DFT results

When Pb2SeTe (space group Pm) is calculated with DFT (r2SCAN) (remark: doubtful), the electron effective mass m* is 0.16 mₑ.
When BaSnTe2 (space group R-3m) is calculated with DFT (PBEsol), the electron effective mass m* is 0.19 mₑ.